We ran r²SCAN + T-matrix and Boltzmann transport on Pt on Ga's site in ZnInGaO4 (R3m) (ordered model, neutral, 1 unpaired electron, 1e20 defects/cm³) (remark: this method missed its lab check; leaves out scattering by the defect's spin or reorientation; the real, disordered material conducts heat much less well) and found that its mean phonon-defect scattering rate from the force-constant change alone (0.5 THz) is 0.067 ns⁻¹, its mean phonon-defect scattering rate from the force-constant change alone (1 THz) is 1.3 ns⁻¹, its mean phonon-defect scattering rate from the force-constant change alone (1.5 THz) is 13 ns⁻¹, its mean phonon-defect scattering rate from the force-constant change alone (2 THz) is 86 ns⁻¹, its mean phonon-defect scattering rate from the force-constant change alone (3 THz) is 49 ns⁻¹ and its mean phonon-defect scattering rate from the force-constant change alone (4 THz) is 46 ns⁻¹. When an O atom (neighbours In at 2.04 Å (which has 4 O), In at 2.05 Å (6 O), In at 2.10 Å (5 O)) in amorphous In-Ga-Zn oxide (In:Ga:Zn = 3:1:1) (defect-free, quenched sample 6) is calculated with HSE06 ΔSCF on r²SCAN geometries (remark: not checked against measurements; a learned potential made the glass), the core-level O 1s binding-energy shift (relative to its element's mean in the defect-free film) is 0.28 eV. We ran HSE06 on a complex of a hydrogen interstitial defect and magnesium at the hafnium position in ordered Hf<sub>0.5</sub>Zr<sub>0.5</sub>O<sub>2</sub> (Pc, no. 7) (spin magnetic moments of 1 and 0 μB in charge states +2 and +1, respectively, metastable in charge state +1) (remark: from an extrapolated curve; such values missed their lab check) and found that its relaxation energy (charge +2, from the geometry of charge +1) is 1.20 eV and its Huang Rhys factor (charge +2, from the geometry of charge +1) is 33. When polar orthorhombic (Pca21) ZrO2 with Lu on 6.25% of the cation sites and compensating vacancies on 1.56% of the O sites ((111) film at +2% biaxial strain, one quasi-random Zr30Lu2O63 cell, uniform polarization reversal through the tetragonal structure) is calculated with PBEsol (remark: not checked against measurements; the tetragonal structure is distorted), the switching barrier is 21.7 meV per formula unit, the energy of the reversed state relative to the start, with the dopants left in place is 7.4 meV per formula unit and the spontaneous polarization (half the charge switched along c) is 43.8 μC/cm². When SiH3CH3 adsorbed on Si-terminated C54-TiSi2(111) precovered with 8.8 Br per nm² (1.36 nm² cell) is calculated with rev-vdW-DF2 (remark: this method missed its lab check on clean surfaces; the surface itself rearranges; an adsorbed state may be short-lived; the layer has a lower arrangement that the search missed; the search may have missed a lower arrangement of the layer; may include a further rebuilding of the surface; the layer is metastable), the adsorption energy (negative if bound) is -0.27 eV. We ran r²SCAN ΔSCF on r²SCAN+rVV10 geometries on a C atom (bonded to H and 2 C, and to 3 Mo of the surface) of intact adsorbed MgCp2 on bare (110)-oriented molybdenum surface (adsorbed at an areal density of 0.89/nm²) (remark: not checked against measurements; partly dissociated, with a bond stretched by over 18%) and found that its core-level C 1s binding-energy shift (relative to C bonded to H, 2 C and Mg in gaseous MgCp2, after adding the adsorbate-free surface's work function) is -0.39 eV, its initial-state part of the C 1s shift (relative to C bonded to H, 2 C and Mg in gaseous MgCp2, after adding the adsorbate-free surface's work function) is 2.43 eV and its final-state (screening) part of the C 1s shift (relative to C bonded to H, 2 C and Mg in gaseous MgCp2, after adding the adsorbate-free surface's work function) is -2.82 eV. We ran HSE06 on r²SCAN+rVV10 geometries on wurtzite AlN with Y on 33.3% of the cation sites ((0001) film at +3% biaxial strain, one quasi-random Al32Y16N48 cell, uniform polarization reversal through the layered hexagonal structure) and found that its calculated band gap (at the transition state) is 2.50 eV. When the etch step *Ga + *OH + HF(g) + NH3(g) → *Ga-F + H2O(g) + NH3(g) (HF turning OH into H2O, with NH3 as the proton's relay) on OH-on-Ga, H-on-As terminated GaAs(110) at one adsorbate per top atom (in-plane supercell area: 1.35 nm2) is calculated with transition-state theory on r²SCAN+rVV10 (remark: not checked against measurements; a lower path may exist; the products lie above the transition state; the surface is metastable, as it has a lower form), the log10 of the rate constant of crossing the barrier in s⁻¹ (from the adsorbed state, 25 °C) is 8.9, the log10 of the rate constant of crossing the barrier in s⁻¹ (from the adsorbed state, 250 °C) is 10.2 and the log10 of the rate constant of crossing the barrier in s⁻¹ (from the adsorbed state, 600 °C) is 10.9. We ran r2SCAN on platinum at the silicon position in HfSiO<sub>4</sub> (hafnium orthosilicate) (I4<sub>1</sub>/amd, no. 141) and found that its Bader charge of the Pt atom (defect charge +1) is 1.67 e, its Bader charge of the Pt atom (defect charge 0) is 1.45 e, its Bader charge of the Pt atom (defect charge -1) is 1.19 e, its Bader charge of the Pt atom (defect charge -2) is 0.85 e and its Bader charge of the Pt atom (defect charge -4) is 0.07 e. When a complex of magnesium at the aluminum position and carbon at the aluminum position in alpha-aluminum oxide (R-3c, no. 167) (charge +1, spin 1/2, about C1 symmetry, nucleus: O with 4 Al at 1.87 to 2.02 Å, 2.49 Å from the atom with the most spin) is calculated with HSE06, the principal ¹⁷O hyperfine value (smallest in size) is 0.67 MHz, the principal ¹⁷O hyperfine value (middle in size) is 0.77 MHz, the principal ¹⁷O hyperfine value (largest in size) is -55.6 MHz and the core-polarization part of the isotropic ¹⁷O hyperfine coupling is 15.5 MHz. We ran r2SCAN on an O atom (bonded to 3 In and 1 Zn; 2.97 Å from the defect) at interstitial H (charge -1; as H on metal; nearest metals Zn at 1.9 Å, In at 1.9 Å, Zn at 1.9 Å, Zn at 3.2 Å and Zn at 3.2 Å) in a-InZnO (In:Zn = 1:2) (remark: not checked against measurements; a learned potential made the glass; usually not the lowest form at this charge; includes a lasting rearrangement of the glass; without the cell's charged background, about 0.2 eV higher per unit of positive charge; with the core hole its sign may differ) and found that its initial-state O 1s binding-energy shift (relative to its element's mean in the defect-free film) is -0.43 eV and its initial-state O 1s binding-energy shift (relative to the same atom without the defect) is -0.20 eV. When the reaction HCOOH* + O* → HCOO* + OH* on Ru(0001) precovered with 5.9 O per nm² (1.02 nm² cell) is calculated with harmonic transition-state theory on RPBE//rev-vdW-DF2, the log10 of the forward rate constant in s⁻¹ (200 °C, per site at unit coverages) is 9.9, the log10 of the forward rate constant in s⁻¹ (300 °C, per site at unit coverages) is 10.5, the log10 of the forward rate constant in s⁻¹ (400 °C, per site at unit coverages) is 10.8 and the log10 of the backward rate constant in s⁻¹ (300 °C, per site at unit coverages) is 8.9. When Br<sub>i</sub> migration in PtAl<sub>2</sub> (platinum dialuminide) (Fm-3m, no. 225) (resting configuration: Br substitutes for Pt and expels it, in 1 bar HBr + 1 bar H<sub>2</sub>, ideal dilute solution without compound formation) is calculated with r²SCAN+rVV10 + harmonic transition-state theory on rescaled r²SCAN geometries and vibrations (remark: not checked against measurements; the lowest interstitial has a host atom off its site, which may take a high barrier to reach; in the undisturbed crystal it would dissolve less, bind to vacancies much more strongly and perhaps move faster; one saddle of the network is mostly a move of host atoms, with an assumed prefactor; reaching this path from the most stable site may cost more), the log10 of the permeability in atoms/(m s) (100 °C) is -38.9, the log10 of the permeability in atoms/(m s) (400 °C) is -13.5 and the log10 of the permeability in atoms/(m s) (800 °C) is -1.7. When the first transition state in the aqueous cleavage of the W-O bond of WO2(OH)-OWO2OH (a cluster model of WO3) by HF (1 further explicit water, etchant at 1 mol/L, a path on which the metal first binds the new group; at this point: W-F forms and H transfer) is calculated with B3LYP-D4/C-PCM, the W-O distance (bond to the leaving group) is 1.916 Å, the magnitude of the imaginary frequency is 257 cm-1, the W-F distance (forming bond) is 2.345 Å and the angle between the forming bond and the bond to the leaving group is 78 degrees. We ran HSE06 (partly with r²SCAN force constants) + T-matrix on an aluminum interstitial defect in GaN (gallium(III) nitride) (net charge +3 e) (remark: not checked against measurements; the defect's scattering is probably a little low; a charged defect's resonance can depend on the cell's size) and found that its lowest resonant phonon-scattering frequency (sharp or broad, from the scattering phase shifts) is 3.3 THz. When the surface reaction MoOCl<sub>4</sub>* → MoOCl<sub>3</sub>* + Cl* over Si-terminated Mo<sub>3</sub>Si(110) with a preadsorbed Cl density of 7.4 per nm² (periodic surface cell of 1.35 square nanometres) is calculated with harmonic transition-state theory on r²SCAN+rVV10//rev-vdW-DF2 (remark: the same calculation in rev-vdW-DF2 missed its lab check on clean surfaces' barriers; the layer rearranges into a higher form than its reference, and a lower one may exist; only an estimate, as no saddle converged; may be too fast, as any rise to the separated fragments isn't counted), the log10 of the forward rate constant in s⁻¹ (200 °C) is -3.8, the log10 of the forward rate constant in s⁻¹ (300 °C) is -1.3 and the log10 of the forward rate constant in s⁻¹ (400 °C) is 0.5.